First-principles data

We ran r²SCAN+U with independent particles and r²SCAN+U's gap, where absorption reaches 1 per μm on GeVO<sub>4</sub> in I4<sub>1</sub>md (remark: by direct transitions alone, 0.30 eV above the indirect gap) and found that its photon energy at α = 1 × 10⁴ cm⁻¹ is 1.79 eV.
In experiments on Ca3Ga2Ge3O12 (Ia-3d), the refractive index is 1.846 (at 589 nm). We ran an independent-particle absorption spectrum (r²SCAN, shifted to HSE06's gap) on Ca<sub>3</sub>Ga<sub>2</sub>Ge<sub>3</sub>O<sub>12</sub> garnet and found that its photon energy at α = 1 × 10⁴ cm⁻¹ is 5.26 eV, its Δn(ω→0) in the IPA is 0.000, its polarization anisotropy of the absorption onset is 0.00 eV, its n(0) (IPA) is 1.82, its electronic contribution to the relative permittivity at the independent-particle level is 3.30 and its abs. coeff. (589 nm) is 0.00 per μm.
We ran r²SCAN with independent particles and HSE06's gap, where absorption reaches 1 per μm on pyrochlore Y<sub>2</sub>Ti<sub>2</sub>O<sub>7</sub> (gap: HSE06, wavelength: 589, thickness: 500) and found that its photon energy at α = 1 × 10⁴ cm⁻¹ is 4.57 eV.
When SrCaMnO<sub>4</sub> in I4mm is calculated with r²SCAN+U with independent particles and r²SCAN+U's gap, where absorption reaches 1 per μm, the photon energy at α = 1 × 10⁴ cm⁻¹ is 1.56 eV.
When BaSb<sub>2</sub>O<sub>6</sub> in P-31m (gap: HSE06, wavelength: 589, thickness: 500) is calculated with r²SCAN with independent particles and HSE06's gap, where absorption reaches 1 per μm (remark: by direct transitions alone, 0.50 eV above the indirect gap), the photon energy at α = 1 × 10⁴ cm⁻¹ is 5.44 eV.
We ran r²SCAN+U with independent particles and r²SCAN+U's gap, where absorption reaches 1 per μm on cubic HfV<sub>2</sub>O<sub>7</sub> in Pa-3 (remark: by direct transitions alone, 0.12 eV above the indirect gap) and found that its photon energy at α = 1 × 10⁴ cm⁻¹ is 3.20 eV.
When Ca<sub>2</sub>HgZnS<sub>4</sub> in I-42m is calculated with r²SCAN+rVV10 with independent particles and HSE06's gap, where absorption reaches 1 per μm (remark: by direct transitions alone, 0.16 eV above the indirect gap), the photon energy at α = 1 × 10⁴ cm⁻¹ is 2.72 eV.
When CuNbO<sub>3</sub>F in P-1 is calculated with r²SCAN+U with independent particles and r²SCAN+U's gap, where absorption reaches 1 per μm, the photon energy at α = 1 × 10⁴ cm⁻¹ is 2.36 eV.
We ran r²SCAN with independent particles and HSEsol's gap, where absorption reaches 1 per μm on CdAlSbTe in Pmn2<sub>1</sub> (gap: own, wavelength: 589, thickness: 500) and found that its photon energy at α = 1 × 10⁴ cm⁻¹ is 1.96 eV.
When pyrophanite (MnTiO<sub>3</sub>) in R-3 (gap: HSE06, wavelength: 589, thickness: 500) is calculated with r²SCAN+U with independent particles and HSE06's gap, where absorption reaches 1 per μm (remark: by direct transitions alone, 0.06 eV above the indirect gap), the photon energy at α = 1 × 10⁴ cm⁻¹ is 3.64 eV.
When TbS<sub>2</sub> in P2<sub>1</sub>/c (gap: HSE06, wavelength: 633, thickness: 500) is calculated with r²SCAN+rVV10 with independent particles and HSE06's gap, where absorption reaches 1 per μm (remark: by direct transitions alone, 1.63 eV above the indirect gap), the photon energy at α = 1 × 10⁴ cm⁻¹ is 2.62 eV.
We ran r²SCAN+U with independent particles and r²SCAN+U's gap, where absorption reaches 1 per μm on La<sub>2</sub>FeGaO<sub>6</sub> in P2<sub>1</sub>/c (gap: own, wavelength: 413, thickness: 200) (remark: 0.49 eV above the gap) and found that its photon energy at α = 1 × 10⁴ cm⁻¹ is 2.90 eV.
When Ge2SeS2 in Cc (gap: HSE06, wavelength: 589, thickness: 500) is calculated with r²SCAN+rVV10 with independent particles and HSE06's gap, where absorption reaches 1 per μm (remark: by direct transitions alone, 0.33 eV above the indirect gap), the photon energy at α = 1 × 10⁴ cm⁻¹ is 2.52 eV.
We ran r²SCAN with independent particles and HSE06's gap, where absorption reaches 1 per μm on AgPN<sub>2</sub> in I-42d (remark: by direct transitions alone, 1.03 eV above the indirect gap) and found that its photon energy at α = 1 × 10⁴ cm⁻¹ is 4.41 eV.
We ran r²SCAN with independent particles and HSE06's gap, where absorption reaches 1 per μm on GaGeO<sub>3</sub> in P-31m (gap: HSE06, wavelength: 220, thickness: 500) (remark: by direct transitions alone, 0.12 eV above the indirect gap) and found that its photon energy at α = 1 × 10⁴ cm⁻¹ is 4.03 eV.
We ran r²SCAN with independent particles and HSE06's gap, where absorption reaches 1 per μm on BaLa<sub>2</sub>ZnO<sub>5</sub> in I4/mcm (remark: by direct transitions alone, 0.70 eV above the indirect gap) and found that its photon energy at α = 1 × 10⁴ cm⁻¹ is 5.36 eV.
When HgCd3Se4 in P-43m is calculated with an independent-particle absorption spectrum (r²SCAN, shifted to HSE06's gap), the photon energy at α = 1 × 10⁴ cm⁻¹ is 1.09 eV, the Δn(ω→0) in the IPA is 0.000, the polarization anisotropy of the absorption onset is 0.00 eV, the n(0) (IPA) is 2.66, the electronic contribution to the relative permittivity at the independent-particle level is 7.09 and the photovoltaic efficiency limit for an absorber thickness of 50 nm is 13.8 %.
We ran r²SCAN with independent particles and G0W0's gap, where absorption reaches 1 per μm on ordered Mg<sub>0.75</sub>Hg<sub>0.25</sub>Te in I-42m and found that its photon energy at α = 1 × 10⁴ cm⁻¹ is 2.83 eV.
We ran r²SCAN+rVV10 with independent particles and HSE06's gap, where absorption reaches 1 per μm on Mg<sub>2</sub>HgCdS<sub>4</sub> in I-42m and found that its photon energy at α = 1 × 10⁴ cm⁻¹ is 2.65 eV.
When Lu2MoO6 in C2/c (gap: HSE06, wavelength: 589, thickness: 500) is calculated with r²SCAN with independent particles and HSE06's gap, where absorption reaches 1 per μm (remark: 0.59 eV above the gap), the photon energy at α = 1 × 10⁴ cm⁻¹ is 3.78 eV.
We ran r²SCAN with independent particles and HSE06's gap, where absorption reaches 1 per μm on orthorhombic Al<sub>2</sub>Mo<sub>3</sub>O<sub>12</sub> (remark: by direct transitions alone, 0.10 eV above the indirect gap) and found that its photon energy at α = 1 × 10⁴ cm⁻¹ is 5.39 eV.
We ran r²SCAN+U with independent particles and HSE06's gap, where absorption reaches 1 per μm on ZnMnFe<sub>4</sub>O<sub>8</sub> in F-43m (gap: HSE06, wavelength: 589, thickness: 500) (remark: 0.43 eV above the gap) and found that its photon energy at α = 1 × 10⁴ cm⁻¹ is 2.38 eV.
We ran r²SCAN with independent particles and HSE06's gap, where absorption reaches 1 per μm on La<sub>4</sub>Ti<sub>3</sub>O<sub>12</sub> in R-3 and found that its photon energy at α = 1 × 10⁴ cm⁻¹ is 4.71 eV.
When NdCuTe<sub>2</sub> in P2<sub>1</sub>/c is calculated with r²SCAN with independent particles and HSE06's gap, where absorption reaches 1 per μm, the photon energy at α = 1 × 10⁴ cm⁻¹ is 1.23 eV.